low-cristobalite SiO2(101) (single-silanol coverage: 4.9 nm⁻²), band of the bend of OH bonded to Si (mixed with the Si-O stretch of OH bonded to Si; motion of the slab's own bonds; one mode per cell) at the reacting site before the step O-H* + SiH3(NiPr2) → O-SiH3* + HNiPr2, 1.6 nm² cell by DFT-PBEsol (remark: such values missed their lab check in r2SCAN+rVV10) -> harmonic vibrational frequency 991 1/cm